Simulation summary

glassy Ta2O5, one He atom, at one cell's bottleneck, in a ring of 5 Ta and 5 O atoms, centred 1.88 Å from the nearest atom of the undisturbed glass, closest contact He to O 2.15 Å | r2SCAN on r2SCAN+rVV10 geometries (remark: not checked against measurements; a learned potential made the glass) | activation energy for permeation, from the gas phase to the top of the easiest path through the glass: 0.80 eV | diffusion barrier (highest point on the lowest-barrier path through the glass, relative to the lowest-energy site): 0.74 eV
Ta2Si (space group I4/mcm), Ta vacancy | r2SCAN + transition-state theory with r2SCAN vibrations (remark: this method missed its lab check on diffusion in compounds) | log10(D_defect,c / cm² s⁻¹) at 300 °C: -29.0
a-InGaO (In:Ga = 1:2), O atom (bonded to 3 Ga; 3.96 Å from the defect) at interstitial H (charge +1; as a hydroxyl; nearest metals Ga at 2.4 Å, Ga at 2.5 Å, In at 2.6 Å, In at 2.9 Å and In at 3.1 Å) | HSE06 on r2SCAN geometries (remark: such values missed their lab check; a learned potential made the glass) | ¹⁷O C_Q: 6.61 MHz
Yb-doped m-Hf0.5Zr0.5O2 (P21/c), 18.8 cat% Yb, with 4.69% compensating O vacancies, stress-free, one quasi-random Hf13Zr13Yb6O61 cell | r2SCAN+rVV10 (remark: the monoclinic phase is strongly distorted) | mean q_B(Yb): 2.21 e | mean q_B(Hf): 2.71 e | mean q_B(Zr): 2.67 e | mean q_B(O): -1.36 e
clean Si0.5Ge0.5(001)-(2×1) surface, pseudomorphically strained to Si (−2.0% strain), reaction SiH3CH3(g) → SiH2CH3* + H* (dissociative adsorption) at the two atoms of one dimer (bare Ge and bare Ge), 2.36 nm² cell | HSE06-D3(BJ)//r2SCAN+rVV10 (remark: not checked against measurements; one random arrangement of the alloy) | E_ads before reaction (negative = bound): -0.64 eV | reaction energy relative to the separated reactants: -1.70 eV
gaseous GaHCl2, name: dichlorohydridogallium | ωB97M-V without VV10//ωB97X-D3(BJ) | electric dipole moment: 1.80 D
step in which adsorbed Al(CH3)2Cl and adsorbed RhCl(CO)2 react to give adsorbed Al(CH3)2Cl2 and adsorbed Rh(CO)2 on Al/Rh-terminated RhAl(110) | harmonic transition-state theory on RPBE//rev-vdW-DF2 (remark: close to its periodic image, so may depend on the cell's size; only an estimate, as no saddle converged; further bonds break past the saddle) | log10 of the forward rate constant in s⁻¹ at 200 °C, per site at unit coverages: 4.0 | log10 of the forward rate constant in s⁻¹ at 300 °C, per site at unit coverages: 5.5 | log10 of the forward rate constant in s⁻¹ at 400 °C, per site at unit coverages: 6.5 | log10 of the reverse rate constant in s⁻¹ at 300 °C, per site at unit coverages: -0.9
diffusion of the Si self-interstitial along the (110) twin boundary in MnP-type NiSi | r2SCAN meta-GGA (remark: not checked against measurements; the defect's lowest form includes an antisite, and might come apart) | energy change on moving the defect from bulk NiSi to the boundary (negative if energetically favourable): -0.63 eV